Calculated properties

Within r2SCAN+rVV10, a surface Ge atom (bonded to 2 Si and Ge, and to Al of the adsorbate; 0.4 Å below the adsorbate-free surface's top heavy atom) beside reacted AlMe2Cl (split into CH3AlCl (on Ge and Si) and CH3 (on Si)) on bare Si0.5Ge0.5(100), with buckled dimers (p(2×2)) (coverage 0.82 per nm²) (remark: one random arrangement of the alloy; other products may be lower) is found to have a shortest Ge–Si bond of 2.46 Å, a maximum bond distance r_max(Ge–Si) of 2.49 Å, a Ge-Ge bond distance of 2.46 Å and a germanium–aluminum bond distance to the adsorbate of 2.40 Å.